Simulation summary

Calculations on La2AuAl2 (space group C2/m) with r2SCAN meta-GGA yield an unscreened free-carrier plasma energy ħω_p of 2.40 eV, a smallest principal Drude plasma energy ħω_p of 2.18 eV, an energy of the lowest plasmon mode of 12.21 eV, a LSPR quality factor −ε′/ε″ (λ = 633 nm) of 0.05, a total solar absorptance of an opaque surface of 42 % and a visible transmittance T_vis at a film thickness of 10 nm of 24 %.
With r2SCAN meta-GGA, we obtain for the 193Ir Mössbauer spectrum of MgRh2Ir (space group Imm2) an iridium isomer shift referenced to metallic iridium of 0.70 mm/s.